HSE06 on r2SCAN geometries run on amorphous In-Zn oxide (In:Zn = 5:1), O atom (bonded to 4 In; 3.57 Å from the defect) at an O vacancy (charge 0; the missing O was bonded to 3 In and 1 Zn; nearest metals In at 2.1 Å, Zn at 2.1 Å, In at 2.1 Å, In at 2.4 Å and In at 3.8 Å) (remark: such values missed their lab check; a learned potential made the glass; it may ionize in a larger cell; the sign means little, as η is near 1) finished: electric quadrupole coupling constant C_Q of the O-17 nucleus = -1.06 MHz
DFT-r2SCAN run on amorphous In-Ga oxide (In:Ga = 1:5), O atom (bonded to 3 Ga; 3.85 Å from the defect) at interstitial H (charge +1; as a hydroxyl; nearest metals Ga at 2.5 Å, In at 2.6 Å, Ga at 2.6 Å, Ga at 2.7 Å and In at 2.8 Å) (remark: such values missed their lab check; a learned potential made the glass) finished: electric quadrupole coupling constant C_Q of the O-17 nucleus = 5.90 MHz, η_Q = 0.15
LAK on r2SCAN geometries run on amorphous InGaZnO4 (cooled at 3 K/ps), O atom (bonded to 2 In, 1 Ga and 1 Zn; 2.67 Å from the defect) at an O vacancy with one H 2.3 Å away (charge -1; as H on metal; the missing O was bonded to 2 In and 1 Ga; the metals nearest to the vacant site are Ga at 1.4 Å, In at 1.8 Å, In at 2.2 Å, Ga at 3.3 Å and Zn at 3.5 Å) (remark: such values missed their lab check; a learned potential made the glass; metals trap two of the electrons, and in HSE06 such forms are almost never as stable as charge +1) finished: electric quadrupole coupling constant C_Q of the O-17 nucleus = -3.28 MHz
DFT-r2SCAN run on amorphous In-Ga-Zn oxide (In:Ga:Zn = 1:1:4), O atom (bonded to 1 In, 2 Ga and 1 Zn; to 1 In and 2 Ga without the defect; 3.04 Å from the defect) at interstitial H (charge -1; as H on metal; nearest metals Zn at 1.6 Å, Ga at 2.2 Å, Ga at 2.6 Å, Ga at 3.0 Å and Zn at 3.1 Å) (remark: such values missed their lab check; a learned potential made the glass; usually not the lowest form at this charge; includes a lasting rearrangement of the glass) finished: electric quadrupole coupling constant C_Q of the O-17 nucleus = 4.05 MHz, η_Q = 0.30
HSE06 on r2SCAN geometries run on amorphous multicomponent oxide with In, Ga and Zn cations in a mole ratio of 3:1:1, O atom (bonded to 3 In and 1 Zn at 1.97 to 2.24 Å), pristine, quenched model 8 (remark: such values missed their lab check; a learned potential made the glass) finished: electric quadrupole coupling constant C_Q of the O-17 nucleus = -1.69 MHz
HSE06 on r2SCAN geometries run on amorphous indium-zinc oxide (1:1 In:Zn), O atom (neighbours Zn at 1.96 Å (which has 4 O), In at 2.11 Å (5 O), In at 2.17 Å (4 O), In at 2.37 Å (6 O); 2.52 Å from the defect) at an O vacancy (charge +2; the missing O was bonded to 4 In; nearest metals In at 2.2 Å, In at 2.3 Å, In at 2.4 Å, In at 2.8 Å and Zn at 3.2 Å) (remark: such values missed their lab check; a learned potential made the glass) finished: electric quadrupole coupling constant C_Q of the O-17 nucleus = -3.02 MHz, η_Q = 0.61
DFT-r2SCAN run on amorphous indium-zinc oxide (1:5 In:Zn), O atom (bonded to 2 In and 1 Zn; 3.28 Å from the defect) at two interstitial H from a split H2 (charge 0; as one H on metal and a hydroxyl; the metals nearest to either H are Zn at 1.7 Å, Zn at 1.7 Å, Zn at 2.3 Å, Zn at 2.4 Å and Zn at 2.6 Å) (remark: such values missed their lab check; a learned potential made the glass) finished: electric quadrupole coupling constant C_Q of the O-17 nucleus = 4.70 MHz, η_Q = 0.36
HSE06 on r2SCAN geometries run on amorphous indium-gallium oxide (1:1 In:Ga), O atom (bonded to 3 In; 2.95 Å from the defect) at an O vacancy holding two H (charge +2; as one H on metal and a hydroxyl; the missing O was bonded to 2 In and 2 Ga; nearest metals Ga at 2.0 Å, In at 2.3 Å, Ga at 2.3 Å, In at 3.0 Å and In at 3.3 Å) (remark: such values missed their lab check; a learned potential made the glass) finished: electric quadrupole coupling constant C_Q of the O-17 nucleus = 4.27 MHz
DFT-r2SCAN run on amorphous gallium-zinc oxide (1:1 Ga:Zn), O atom (bonded to 2 Ga and 2 Zn; to 1 Ga and 2 Zn without the defect; 2.84 Å from the defect) at an O vacancy holding one H (charge +1; as H on metal; the missing O was bonded to 3 Ga; nearest metals Ga at 1.9 Å, Ga at 2.4 Å, Ga at 2.8 Å, Zn at 2.9 Å and Zn at 3.4 Å) (remark: such values missed their lab check; a learned potential made the glass; the sign means little, as η is near 1) finished: electric quadrupole coupling constant C_Q of the O-17 nucleus = 1.30 MHz, η_Q = 0.93
LAK on r2SCAN geometries run on amorphous gallium-zinc oxide (1:2 Ga:Zn), O atom (bonded to 1 Ga and 2 Zn; 3.36 Å from the defect) at an O vacancy holding one H (charge +1; as H on metal; the missing O was bonded to 3 Ga; nearest metals Ga at 1.8 Å, Ga at 1.9 Å, Ga at 2.5 Å, Zn at 3.4 Å and Zn at 3.6 Å) (remark: such values missed their lab check; a learned potential made the glass; includes a lasting rearrangement of the glass) finished: electric quadrupole coupling constant C_Q of the O-17 nucleus = 4.61 MHz
DFT-r2SCAN run on amorphous In-Ga oxide (In:Ga = 3:1), O atom (bonded to 1 In and 2 Ga; 2.92 Å from the defect) at interstitial H (charge +1; as a hydroxyl; nearest metals In at 2.5 Å, In at 2.7 Å, In at 2.9 Å, In at 3.2 Å and In at 3.3 Å) (remark: such values missed their lab check; a learned potential made the glass) finished: electric quadrupole coupling constant C_Q of the O-17 nucleus = 5.87 MHz, η_Q = 0.17
HSE06 on r2SCAN geometries run on amorphous gallium-zinc oxide (5:1 Ga:Zn), O atom (bonded to 1 Ga and 2 Zn; 2.89 Å from the defect) at an O vacancy holding two H (charge 0; as two H on metals; the missing O was bonded to 3 Ga; nearest metals Ga at 1.7 Å, Ga at 1.9 Å, Ga at 2.0 Å, Ga at 3.2 Å and Zn at 3.2 Å) (remark: such values missed their lab check; a learned potential made the glass; includes a lasting rearrangement of the glass) finished: electric quadrupole coupling constant C_Q of the O-17 nucleus = 4.95 MHz